Computed values

We ran HSE06 hybrid DFT on HgIn4P4S (R3m) and found that its calculated bandgap is 1.2 eV.
When a Zr5Al3N(21-31) slab (P6_3/mcm) is calculated with DFT (PBEsol), the γ_surf is 2.0 J/m2.